Calculated properties

With rev-vdW-DF2//r2SCAN+rVV10, we obtain for the (0001) surface of 4H-polytype SiC after Cl displaces 3.1 OH per nm² from an adlayer of one OH on each top Si (0.98 nm² slab cell) (remark: on the hexagonally stacked one of this polytype's two terraces; r2SCAN+rVV10 missed its lab check on level shifts; the starting surface has a lower form) a change in vacuum level on surface modification, aligned to the potential in the slab interior of 0.37 eV.
Calculations on (111)-oriented bixbyite In₂O₃ with 5.1 oxygen atoms per nm² of its clean surface exchanged for chlorine at 2 Cl per O (1.78 nm² slab cell) with HSE06//r2SCAN+rVV10 (remark: a rebuilt layer, which a real surface needn't reach) yield a change in vacuum level on surface modification, aligned to the potential in the slab interior of 1.83 eV.
With RPBE//r2SCAN+rVV10, we obtain for an Cl-decorated MoS₂ single layer, 11.5 Cl adatoms per nm² (1.40 nm² slab cell) (remark: a rebuilt layer, which a real surface needn't reach) a change in vacuum level on surface modification, aligned to the potential in the slab interior of 0.84 eV.
Calculations on a rearranged form of bare monoclinic HfO2(001), after replacing 5.7 O per nm² by 2 Br each (1.05 nm² cell) with r2SCAN+rVV10 (remark: a rebuilt layer, which a real surface needn't reach) yield a change in vacuum level on surface modification, aligned to the potential in the slab interior of 0.50 eV.
Calculations on β-Si₃N₄(0001) with surface densities of 6.0 nm⁻² NH₂ and 6.0 nm⁻² NH, following replacement of 4.0 nm⁻² NH₂ with Cl (1.50 nm² slab cell) with r2SCAN+rVV10 yield a change in vacuum level on surface modification, aligned to the potential in the slab interior of 1.58 eV.
With RPBE//r2SCAN+rVV10, we obtain for initially bare wurtzite ZnO(101̄0) with 3.0 × 10¹⁴ O cm⁻² each replaced by 2 Cl (1.34 nm² slab cell) (remark: a rebuilt layer, which a real surface needn't reach) a change in vacuum level on surface modification, aligned to the potential in the slab interior of 0.50 eV.
Calculations on originally bare MgO(100) in which 5.7 O per nm² were replaced by 2 F apiece (1.41 nm² slab cell) with rev-vdW-DF2//r2SCAN+rVV10 (remark: a rebuilt layer, which a real surface needn't reach) yield a change in vacuum level on surface modification, aligned to the potential in the slab interior of -0.25 eV.
With rev-vdW-DF2//r2SCAN+rVV10, we obtain for GaN(101̄0) (initially clean) + 6.1 HF(ads) per nm² (0.99 nm² slab cell) a change in vacuum level on surface modification, aligned to the potential in the slab interior of 1.81 eV.
Calculations on α-quartz SiO₂(0001) with 9.7 geminal silanols per nm², after replacing 0.7 OH per nm² by F (1.44 nm² slab cell) with HSE06//r2SCAN+rVV10 yield a change in vacuum level on surface modification, aligned to the potential in the slab interior of 0.01 eV.
Calculations on rearranged, initially bare β-Ga₂O₃(010) with 0.7 O/nm² each replaced by 2 F (1.37 nm² slab cell) with r2SCAN+rVV10 (remark: a rebuilt layer, which a real surface needn't reach) yield a change in vacuum level on surface modification, aligned to the potential in the slab interior of -0.41 eV.
With HSE06//r2SCAN+rVV10, we obtain for the clean rutile SnO₂(110) surface after O → 2 Cl exchange at 2.3 O sites per nm² (1.29 nm² slab cell) (remark: sensitive to the slab's thickness) a change in vacuum level on surface modification, aligned to the potential in the slab interior of 0.34 eV.
Calculations on AlN(10-10), with one OH on each top Al and one H on each top N, after replacing 2.2 OH per nm² by F (0.93 nm² cell) with rev-vdW-DF2//r2SCAN+rVV10 (remark: the starting surface has a lower form) yield a change in vacuum level on surface modification, aligned to the potential in the slab interior of 0.46 eV.
With rev-vdW-DF2//r2SCAN+rVV10, we obtain for partially I-substituted Si(111):H (one H per top Si atom, 0.9 H nm⁻² exchanged for I) (1.15 nm² slab cell) (remark: r2SCAN+rVV10 missed its lab check on level shifts) a change in vacuum level on surface modification, aligned to the potential in the slab interior of 0.16 eV.
With r2SCAN+rVV10, we obtain for OH-covered m-ZrO₂(1̄11) with 4.5 nm⁻² bridge-bonded OH, after one-for-one Br-for-OH exchange of 0.8 OH nm⁻² (1.33 nm² slab cell) a change in vacuum level on surface modification, aligned to the potential in the slab interior of 0.39 eV.
Calculations on InP (110) surface, bare before adsorption, with 5.4 × 10¹⁴ H atoms/cm² adsorbed (1.47 nm² slab cell) with r2SCAN+rVV10 (remark: this method missed its lab check on level shifts) yield a change in vacuum level on surface modification, aligned to the potential in the slab interior of -0.30 eV.
Calculations on a rearranged form of amorphous InGaZnO4 with OH, after adsorbing 6.9 HCl per nm² (1.16 nm² cell) with r2SCAN+rVV10 (remark: a rebuilt layer, which a real surface needn't reach; one patch of a glass that a learned potential made) yield a change in vacuum level on surface modification, aligned to the potential in the slab interior of 2.00 eV.